A Lu interstitial (Lu_i) in orthorhombic LuSi in Cmcm (non-split, open-site interstitial, lowest E_f of those found) was studied in RPBE + dilute-defect thermodynamics with r2SCAN vibrations (remark: not checked against measurements), where its log10 c_eq (per lattice site) at 400 °C, stoichiometric composition equals -48.3, its log10 of the equilibrium defect concentration per lattice site at 400 °C with 0.2 at.% excess Lu equals -37.5 and its log10 of the equilibrium defect concentration per lattice site at 400 °C with 0.2 at.% excess Si equals -55.2.